Simulation summary

Within DFT (r2SCAN), a neutral vacant O site (site 6 of 8) in Na$_{2}$Te$_{3}$Mo$_{3}$O$_{16}$ (C2, No. 5) (24-atom cell) is found to have a cell spin magnetic moment of 0.000 μ_B.

Within DFT-PBEsol, ZrPdSn (Pnma, No. 62) is found to have a minimum optical phonon frequency ω$_{min}$ at the Γ point (imaginary modes negative) of 43.83 1/cm.

A neutral F vacancy in CoS2O6F2 (P-3) (33-atom cell) was studied in rMS-RPBEl, where its cell spin magnetic moment equals 10 μ_B and its highest spin moment of any atom equals 2.755 μ_B.

Within AM05, a neutral vacant In site in InGeBr$_{3}$ (P-1, No. 2) (30-atom cell, from the pure elements) (remark: doubtful: it includes the strain energy of another functional's geometry) is found to have a defect formation energy of 0.70 eV.

The (100) surface of Nb4W5 (I4/mmm) (19.2 Å film) was studied in DFT (r2SCAN), where its γ$_{surf}$ equals 3.76 J m⁻².

Fe$_{2}$CoNi (110) (Pmmm, No. 47) (4.0 Å film) was studied in DFT-PBEsol, where its total magnetic moment per atom equals 1.95 μB per atom.

VCo2NiSi5 (P3m1) was studied in r²SCAN+rVV10, where its DOS near E$_{F}$ (about ±0.2 eV) equals 0.227 states/eV per atom.

Within r²SCAN+SOC, CaRuGa2 (Pnma) is found to have a volume of 18.8 Å³/atom.

Within HISS, a sheet of ZrWMoS$_{6}$ is found to have a conduction band minimum below the vacuum level of 5.94 eV.

Within mTASK, C substituting for N (site 1 of 6) in Sc4InAlN6 (Pmm2) (1 in 24) is found to have a cell spin magnetic moment of 1 μ_B and a highest spin moment of any atom of 0.326 μ_B.

La$_{3}$Fe$_{2}$B$_{2}$N$_{3}$ (100) (I4/mmm, No. 139) (5.5 Å film) was studied in DFT-PBEsol, where its total magnetic moment per atom equals 0.39 μB per atom.

Zn$_{3}$STe$_{2}$ (100) (Imm2, No. 44) (12.4 Å film) was studied in hybrid DFT (HSE06), where its ionization potential equals 6.01 eV.

Within DFT (r2SCAN), La$_{2}$Pt$_{3}$Zn$_{4}$In (P-4m2, No. 115) is found to have a unit cell dimension a of 4.172 angstrom and a unit-cell edge length c of 11.46 angstrom.

Within PET-OMAD-S (machine-learned potential), a neutral N interstitial in CaLaN4 (C2) (24-atom cell, from the pure elements) is found to have a defect formation energy of 1.30 eV.

Within HISS, a neutral O interstitial in InAl$_{2}$BP$_{4}$ (R3m, No. 160) (32-atom cell) is found to have a calculated largest eigenvalue gap in the neighborhood of the Fermi level of 0.995 eV and a calculated E$_{gap}$ (HOMO-LUMO) of 0.995 eV.

Pt2AuSn6 (P-31m) was studied in SevenNet-l3i5 (machine-learned potential), where its volume equals 25.5 Å³/atom.

Within DFT-PBEsol, the (100) surface of Li2TlAsS4 (I-42m) (6.6 Å film) is found to have a conduction band minimum below the vacuum level of 4.25 eV.

Au$_{4}$InSnSb$_{2}$ (100) (I4/mmm, No. 139) (8.5 Å film) was studied in hybrid DFT (HSE06), where its calculated band-gap energy equals 0.00 eV.

IrCoRhAl$_{4}$ (Amm2, No. 38) was studied in SCAN, where its calculated band-gap energy equals 0.00 eV.

Within HISS, In$_{4}$GaAs$_{2}$Sb$_{3}$ (010) (Imm2, No. 44) (8.9 Å film) (remark: doubtful: it includes the strain energy of another functional's geometry) is found to have a γ$_{surf}$ of 0.52 J m⁻².

Within r²SCAN+rVV10, a sheet of Ge3Te4 (R-3m) (2 layers) is found to have an average nearest-neighbor distance of 2.812 angstrom, a thickness d from the bottommost to the topmost atom of 24.48 angstrom and a mean layer spacing of 13.87 angstrom.

CaAg$_{2}$SiSe$_{4}$ (100) (I222, No. 23) (3.5 Å film) was studied in HISS (remark: doubtful: it includes the strain energy of another functional's geometry), where its γ$_{surf}$ equals 0.20 J m⁻².

Within DFT-PBEsol, a neutral vacant Nb site in LiSc$_{2}$NbO$_{6}$ (R3, No. 146) (40-atom cell) is found to have a cell spin magnetic moment of 5 μ_B and a highest spin moment of any atom of 0.643 μ_B.

Mg$_{14}$YSn (P-6m2, No. 187) was studied in TPSS, where its DOS near E$_{F}$ (about ±0.4 eV) equals 0.518 states/eV per atom.